| crystal | space group | case | method | remark | result | measured |
|---|---|---|---|---|---|---|
| hexagonal Ti2CuC | P63/mmc | - | PBEsol | - | density of electronic states g(E) within roughly 0.2 eV on either side of the Fermi level 0.946 states/eV per atom; Voigt–Reuss–Hill shear modulus 27.53 GPa; Young's modulus E in the Hill approximation 77.71 GPa; C11 232.6 GPa; C12 149.4 GPa; C13 95.06 GPa | - |
| rhombohedral CdSn2As2 | R-3m | - | rVV10 | - | density of electronic states g(E) within roughly 0.2 eV on either side of the Fermi level 0.316 states/eV per atom | - |
| tetragonal V5RuGa2 | P-4m2 | - | BEEF-vdW | - | density of electronic states g(E) within roughly 0.2 eV on either side of the Fermi level 1.149 states/eV per atom | - |
| orthorhombic NbAuLi | Cmme | at 9 GPa | WC | - | density of electronic states g(E) within roughly 0.2 eV on either side of the Fermi level 0.518 states/eV per atom | - |
| monoclinic ordered AgBr1.5Cl0.5 | Pm | - | HSE06+D3(BJ) | - | density of electronic states g(E) within roughly 0.2 eV on either side of the Fermi level 0.509 states/eV per atom | - |
| cubic germanium antimonide | Fm-3m | - | LAK | - | density of electronic states g(E) within roughly 0.2 eV on either side of the Fermi level 0.475 states/eV per atom | - |
| hexagonal Zr2AuC | P63/mmc | - | LDA | - | density of electronic states g(E) within roughly 0.2 eV on either side of the Fermi level 0.813 states/eV per atom | - |
| monoclinic Mg2CoZn2Cd | C2/m | - | r2SCAN+SOC | - | density of electronic states g(E) within roughly 0.2 eV on either side of the Fermi level 0.335 states/eV per atom; maximum local spin moment 1.544 μB; largest single-atom μ_orb (magnitude) 0.082 μB | - |
| hexagonal chromium(II) sulfide | P63/mmc | on the lattice of CrSe | LDA (VWN) | - | density of electronic states g(E) within roughly 0.2 eV on either side of the Fermi level 0.551 states/eV per atom; mean magnitude of the group velocity on the Fermi surface 2.682 10⁵ m/s; near-EF spin polarization 66.53 %; maximum local spin moment 3.642 μB | unstrained CrS (monoclinic, C2/c): ordered moment 3.4 μB (for Cr, neutron diffraction) |
| tetragonal LaZnSi | I41md | - | HSE06 | - | density of electronic states g(E) within roughly 0.2 eV on either side of the Fermi level 0.513 states/eV per atom; Voigt–Reuss–Hill shear modulus 62.25 GPa; Young's modulus E in the Hill approximation 147.9 GPa; C11 146.7 GPa; C12 42.81 GPa; C13 38.37 GPa | - |
| tetragonal Cr3MnIn2 | P4mm | - | PBEsol | doubtful | density of electronic states g(E) within roughly 0.2 eV on either side of the Fermi level 0.929 states/eV per atom; near-EF spin polarization 3.07 %; Voigt–Reuss–Hill shear modulus 70.26 GPa; Young's modulus E in the Hill approximation 171.4 GPa; C11 179.9 GPa; C12 56.33 GPa | - |
| trigonal CoNiCuSn2 | P3m1 | +1% biaxial strain in the (11-20) plane | vdW-DF-cx | - | density of electronic states g(E) within roughly 0.2 eV on either side of the Fermi level 0.613 states/eV per atom; strain energy per atom 2.214 meV/atom; mean in-plane normal stress in the tension-positive convention 2.133 GPa | - |
| tetragonal VCuN | P4/nmm | at 12 GPa | r2SCAN | - | density of electronic states g(E) within roughly 0.2 eV on either side of the Fermi level 0.508 states/eV per atom | - |
| CoSi | Immm | on the lattice of RuSi | HSE06 | - | density of electronic states g(E) within roughly 0.2 eV on either side of the Fermi level 0.264 states/eV per atom; near-EF spin polarization 20.85 %; maximum local spin moment 1.550 μB | - |
| tetragonal ScTiPt2 | P4/mmm | - | HSE06 | - | density of electronic states g(E) within roughly 0.2 eV on either side of the Fermi level 0.469 states/eV per atom; mean magnitude of the group velocity on the Fermi surface 5.784 10⁵ m/s | - |
| orthorhombic WTi2Si6 | C222 | - | HSE06 | - | density of electronic states g(E) within roughly 0.2 eV on either side of the Fermi level 0.195 states/eV per atom | - |
| hexagonal Sr3ZnMg3Si2 | P-62m | - | PBEsol | - | density of electronic states g(E) within roughly 0.2 eV on either side of the Fermi level 0.771 states/eV per atom; Voigt–Reuss–Hill shear modulus 25.32 GPa; Young's modulus E in the Hill approximation 63.20 GPa; C11 68.42 GPa; C12 26.08 GPa; C13 30.84 GPa | - |
| tetragonal Mo2IrZn | P4/mmm | on the lattice of Fe2IrZn | BEEF-vdW | - | density of electronic states g(E) within roughly 0.2 eV on either side of the Fermi level 0.771 states/eV per atom; mean magnitude of the group velocity on the Fermi surface 4.192 10⁵ m/s | - |
| trigonal TaW2S2Se4 | P3m1 | - | rev-vdW-DF2 | - | density of electronic states g(E) within roughly 0.2 eV on either side of the Fermi level 0.464 states/eV per atom | - |
| tetragonal iron(II) sulfide | P4/nmm | +2% uniaxial strain along [100] | HSE06+D3(BJ) | - | density of electronic states g(E) within roughly 0.2 eV on either side of the Fermi level 0.272 states/eV per atom; mean magnitude of the group velocity on the Fermi surface 4.908 10⁵ m/s; strain energy per atom 1.048 meV/atom; uniaxial stress (tension positive) 0.731 GPa | - |
| tetragonal Ta5Pd2 | I4/mmm | +1.6% biaxial strain in the (001) plane | LDA | - | density of electronic states g(E) within roughly 0.2 eV on either side of the Fermi level 0.865 states/eV per atom | - |
| monoclinic NbCu | P2/m | - | AM05 | - | density of electronic states g(E) within roughly 0.2 eV on either side of the Fermi level 0.871 states/eV per atom | - |
| hexagonal dititanium nitride | P63/mmc | - | PBEsol | - | density of electronic states g(E) within roughly 0.2 eV on either side of the Fermi level 1.099 states/eV per atom; orientationally averaged unscreened plasma frequency 2.943 eV; bare in-plane plasma frequency ωp,ab 2.917 eV; intraband plasma frequency ωp (E ∥ c) 2.994 eV; direction-averaged resistivity scaling figure of merit (ρ0λ) 11.53 10⁻¹⁶ Ω m²; ab-plane ρ × λ 11.15 10⁻¹⁶ Ω m² | - |
| orthorhombic Zr2VB4 | Immm | +2.4% biaxial strain in the (001) plane, other dimensions held | HSE06 | - | density of electronic states g(E) within roughly 0.2 eV on either side of the Fermi level 0.388 states/eV per atom; strain energy per atom 17.88 meV/atom; mean in-plane normal stress in the tension-positive convention 10.56 GPa | - |
| Ti3Ni2Ga | P4/mmm | - | vdW-DF-cx | - | density of electronic states g(E) within roughly 0.2 eV on either side of the Fermi level 1.093 states/eV per atom | - |
| SrRhAl4Si2 | P4/mmm | - | MS2 | - | density of electronic states g(E) within roughly 0.2 eV on either side of the Fermi level 0.196 states/eV per atom | - |
| tetragonal YHfAu4 | P4/mmm | - | WC | - | density of electronic states g(E) within roughly 0.2 eV on either side of the Fermi level 0.321 states/eV per atom | - |
| TiS2 | P63mc | +2.4% biaxial strain in the (0001) plane | LDA | - | density of electronic states g(E) within roughly 0.2 eV on either side of the Fermi level 0.248 states/eV per atom; strain energy per atom 11.14 meV/atom; mean in-plane normal stress in the tension-positive convention 4.111 GPa | - |
| cubic NbNi2 | Fd-3m | - | SCAN | - | density of electronic states g(E) within roughly 0.2 eV on either side of the Fermi level 1.637 states/eV per atom | - |
| cubic WAl3 | Pm-3m | - | HISS+SOC | doubtful: the k-mesh, or the interpolation on it, may be too coarse | density of electronic states g(E) within roughly 0.2 eV on either side of the Fermi level 0.667 states/eV per atom; mean magnitude of the group velocity on the Fermi surface 3.952 10⁵ m/s | - |
| orthorhombic TaAlSi | Fdd2 | - | HSE12s+SOC | - | density of electronic states g(E) within roughly 0.2 eV on either side of the Fermi level 0.242 states/eV per atom | - |
| A15 niobium-tin | - | -0.8% uniaxial strain along [001] | LDA | - | density of electronic states g(E) within roughly 0.2 eV on either side of the Fermi level 1.423 states/eV per atom | - |